[a calculation of the electrons' pair interaction (RPA screening on LDA's bands, with Morel-Anderson retardation)] HfRuP (P-62m, No. 189): Coulomb repulsion μ* for phonons of 25 meV = 0.15